DFT results

We ran HSE06 on the (0 0 1) surface plane of Mg₄In₃Ga₂ (C2/m, No. 12) (8.9 Å thick film) and found that its theoretical E_gap is 0.00 eV.

When the (1 1 0) surface plane of Ti₂VFe (P4/mmm, No. 123) (4.1 Å thick film) is calculated with HSE03, the theoretical E_gap is 0.00 eV.

When Fe₂Co₂Ni₅Au₃ (Cm, No. 8) is calculated with HSE06, the theoretical E_gap is 0.00 eV.

When the (1 0 1) surface plane of CaMnSb₂ (P4/nmm, No. 129) (4.0 Å thick film) is calculated with TM (remark: not the ground state), the theoretical E_gap is 0.00 eV.

When the (0 1 0) surface plane of Ti₄W (P2₁/m, No. 11) (4.6 Å thick film) is calculated with HSE06, the theoretical E_gap is 0.00 eV.

When the (110) surface of TiMnRuSn (F-43m) (8.7 Å film) is calculated with PBEsol+DMFT, the theoretical E_gap is 0.00 eV.

When the (0 1 0) surface plane of ordered MgPbSe₁.₅Te₀.₅ (P1, No. 1) (8.3 Å thick film) is calculated with r2SCAN, the theoretical E_gap is 1.68 eV.

When Zr₃Ni₄BiAsSb₂ (I222, No. 23) is calculated with HSE06, the theoretical E_gap is 0.70 eV.

When Nb₂Mo (I4/mmm, No. 139) is calculated with WC, the theoretical E_gap is 0.00 eV.

We ran r2SCAN on the (112̄0) surface plane of In₂O₃ (R3̄, No. 148) (8.3 Å thick film) and found that its theoretical E_gap is 1.46 eV. Measurements on bulk In2O3 (bixbyite) find a band gap of 2.9 eV (direct, dipole-forbidden).

We ran PBEsol+DMFT on CuO (Fm3̄m, No. 225) and found that its theoretical E_gap is 3.56 eV.

We ran HSE06 on RhPt₂Cu₂Ni₃ (C2/m, No. 12) and found that its theoretical E_gap is 0.00 eV.

When the (100) surface of Ga2Al3P5 (C2) (4.3 Å film) is calculated with r2SCAN, the theoretical E_gap is 1.27 eV.

We ran HISS on the (112̄0) surface plane of Zr₃N₄ (R3̄m, No. 166) (8.5 Å thick film) and found that its theoretical E_gap is 2.18 eV. As measured, bulk Zr3N4 (phase not stated) has a band gap of 2.2 eV (approximate value).

When the (0001) surface plane of Co₃Ga₂Al₂ (R3̄m, No. 166) (12.8 Å thick film) is calculated with HSE06, the theoretical E_gap is 0.00 eV.

We ran HSE06 on Co₆HfZr₂Si₆ (Fmmm, No. 69) and found that its theoretical E_gap is 0.00 eV.